Computed values

According to transition-state theory on r²SCAN+rVV10, one H2O molecule in non-crystalline SiO2 of normal mass density from a bond-switching simulation (at one cell's bottleneck, in a ring of 8 Si and 8 O atoms, centred 2.4 Å from the nearest atom of the undisturbed glass, closest contact H to O 1.85 Å) (remark: not checked against measurements; the glass is a bond-switching model; may hold only below about 10^4 Pa; uncertain by an order of magnitude or more; a real film may be far more permeable) has a log10 permeability coefficient (mol m⁻¹ s⁻¹ Pa⁻¹) for that cell at 25 °C, dilute gas of -16.1.